Simulation summary

| Formula | Symmetry | Functional | Remark | E_mix (ref. Ca3SnO and Ca3GeO, both Pm-3m) [meV/atom] |
|---|---|---|---|---|
| ordered Ca3Sn0.5Ge0.5O | Fm-3m, cubic | LDA | doubtful: it includes the strain energy of another functional's geometry | 4.685 |